First-principles data

Within B3LYP-D4/C-PCM, the intermediate in the aqueous cleavage of the Si-B bond of Si(OH)3-BH3⁻ (a cluster model of boron-doped silicon) by HF (3 further explicit waters, etchant at 1 mol/L, direct path with no adduct; at this point: with the bond whole) is found to have a r(Si–B_leaving) of 2.158 Å.